First-principles data

Q: What does r²SCAN on HSE06 geometries give for zinc incorporated on the aluminum sublattice next to magnesium incorporated on the aluminum sublattice in AlN (charge +1, spin 3/2, about C1 symmetry, nucleus: Al with 4 N at 1.87 to 1.91 Å, 1.91 Å from the atom with the most spin, mean of 2 alike) (remark: the ground state is unsure; the isotropic part lacks core polarization)?
A: The isotropic ²⁷Al hyperfine coupling a is -7.45 MHz and the axial ²⁷Al hyperfine coupling b (A∥ = a + 2b) is 0.26 MHz.

Q: What does LAK on r²SCAN+rVV10 geometries give for HfS2 (P-3m1) with Nb on 4.17% of the Hf sites (6.2×10²⁰ cm⁻³) (bulk layered crystal, periodic array of neutral dopants, at the undoped r2SCAN+rVV10 lattice, site symmetry 2/m, no spin-orbit coupling) (remark: not checked against measurements; another form is close in energy, and other methods may prefer it; other states lie between the host-like edges)?
A: The calculated change in the band gap on doping (between the host-like band edges) is -0.114 eV.

Q: What does rev-vdW-DF2//r²SCAN+rVV10 give for the ligand transfer F* + HBr → Br* + HF, which hands Br to a top La atom (originally bonded to 9 F) on LaF₃ surface with (0001) orientation (lateral cell area of 1.33 nm²) (remark: not checked against measurements)?
A: The energy of the most strongly bound state found (relative to the separated reactants) is -0.91 eV and the reaction energy (from the most strongly bound state found to the separated products) is 0.76 eV.

Task: estimate the r²SCAN+rVV10 result for B1-phase AlN with Be occupying 8.33% and Si occupying 8.33% of cation sites (zero external stress, random alloy modelled by one Al₄₀Be₄Si₄N₄₈ SQS).
Answer: effective coordination number of N 5.8 and mean bond length of N 1.990 Å